Calculated properties

Y2RhAl4Ge2 (I4/mmm) / DFT (LDA) / near-Fermi-level density of states (DOS, window half-width ≈ 0.2 eV): 0.286 states/eV per atom
Hf2ZrCo3(110) slab (P4/mmm), 6.6-Å-thick slab / DFT-HSE06 / near-Fermi-level density of states (DOS, window half-width ≈ 0.2 eV): 0.529 states/eV per atom / degree of spin polarisation around E_F: -12.82 % / maximum local spin moment: 1.661 μB